Calculated properties

Calculations on a (100)-oriented RuIr$_{6}$ surface (C2/m) (12.7 Å thick) with DFT (PBE) (remark: doubtful: it includes the strain energy of another functional's geometry) yield a surface formation energy of 3.1 J/m². With PET-OMAD-S (machine-learned potential), we obtain for La$_{2}$YSe$_{3}$ (Immm) a polycrystalline shear wave velocity of 1.720 km s⁻¹ and a θ$_{D}$^el of 195.6 K.